crystal  symmetry  case  functional  remark  result
rhombohedral CsOsF6 (cesium hexafluoroosmate(V))  R-3m, No. 166  -  OFR2  doubtful  electron effective mass 5.73 electron masses
orthorhombic Mn6CoPtNi4  Amm2, No. 38  -  PET-OMat-S (machine-learned potential)  -  shear modulus (Hill average) 55.75 GPa; Young's modulus (Hill average) 150.8 GPa; Poisson's ratio (Hill average) 0.353; longitudinal speed of sound in a polycrystal 5.254 km/s; transverse speed of sound in a polycrystal 2.505 km/s; elastic Debye temperature 359.1 K
trigonal Na2TcF6  P-3m1, No. 164  -  PBEsol  -  formation energy -2.29 eV per atom
orthorhombic HfZrTi2Nb4Ge4  Amm2, No. 38  +2% uniaxial strain along [100]  MACE-MPA-0 (machine-learned potential)  -  energy relative to the unstrained cell 5.523 meV/atom; uniaxial stress, positive in tension 4.797 GPa
Ru3Co  Immm  -  r2SCAN  -  density 11.24 g/cm³; mean distance to the nearest neighbour 2.512 Å; lattice constant a 2.846 Å; lattice constant b 4.349 Å; lattice constant c 8.647 Å; mean distance from the Ru site to its 8 nearest neighbours 2.616 Å
CuAl  Pm-3m  -  RPA@r2SCAN  -  energy relative to the Cmcm structure 38.68 meV/atom
tetragonal SrAu3Pb  P4/nmm, No. 129  -  SevenNet-0 (machine-learned potential)  -  elastic constant C11 49.44 GPa; elastic constant C12 50.50 GPa; elastic constant C13 55.86 GPa; elastic constant C33 90.68 GPa; elastic constant C44 4.42 GPa
rhombohedral RaNiCl6  R-3m, No. 166  -  PBEsol  -  lowest optical phonon at the zone centre (negative if imaginary) -42.25 cm⁻¹